Crystal; Space group; Case; Theory; avg. 1NN radial relaxation around the defect (+ outward, − inward) [Å]; Largest atomic shift in the host crystal [Å]
MnHfO3; R3c, rhombohedral; neutral Hf vacancy (V_Hf), 40-atom cell; DFT (LDA); 0.198; 0.470
Cs2Na2TeS; P4mm, tetragonal; neutral Te-on-S antisite (Te_S), 24-atom cell; DFT-PBE; 0.163; 0.167
SnPtS2Se2; P3m1, trigonal; neutral Pt-on-S antisite (Pt_S) (next to 3 Sn), 24-atom cell; rev-vdW-DF2; -0.148; 0.241
H2InCrO4; Pm, monoclinic; neutral In vacancy (V_In), 32-atom cell; DFT-PBE; 0.131; 0.309
Ba3Mo2O7; I4/mmm, tetragonal; neutral Ba vacancy (V_Ba) (9-fold site), 24-atom cell; DFT-PBEsol; 0.027; 0.112
TaNb2C3; P2/m, monoclinic; neutral C vacancy (V_C) (site 2 of 4), 24-atom cell; DFT-r2SCAN; 0.058; 0.076
GeSi3C3Sn; P3m1, trigonal; neutral Ge vacancy (V_Ge), under -1.5% of biaxial strain in the (0001) plane (on the ordered crystal's own axes), 32-atom cell; DFT-PBEsol; -0.402; 0.459
B2 MgAu; -; neutral Au-on-Mg antisite (Au_Mg), 32-atom cell; DFT-r2SCAN; 0.074; 0.074
In4GaAs5; Cm, monoclinic; neutral As vacancy (V_As) (site 4 of 5), 30-atom cell; DFT-r2SCAN; -0.302; 0.547
BaPbS2O8; Pmc2_1, orthorhombic; neutral O vacancy (V_O) (site 6 of 6), 24-atom cell; DFT-PBE; -0.186; 0.314
ZrTi3Si8; C222, orthorhombic; neutral Si-on-Ti antisite (Si_Ti) (site 2 of 2), 24-atom cell; DFT-PBE; 0.053; 0.313
PbTiO2S; P4mm, tetragonal; neutral Pb vacancy (V_Pb), 30-atom cell; DFT-PBE; 0.159; 0.188
TaVC2; P4/mmm, tetragonal; neutral vanadium vacancy (Vac_V), 32-atom cell; DFT-r2SCAN; 0.055; 0.140
CuAu-ordered Ga2PAs; P-4m2, tetragonal; neutral P-on-Ga antisite (P_Ga), under +1% of biaxial strain in the (001) plane, 32-atom cell; DFT-PBE; 0.038; 0.137
Sr2Ca2Sb2O; Imm2, orthorhombic; neutral O vacancy (V_O), 35-atom cell; DFT-PBEsol; 0.100; 0.211
SnSiGe2; P3m1, trigonal; neutral Ge vacancy (V_Ge) (site 6 of 6), 36-atom cell; DFT-PBE; -0.413; 0.465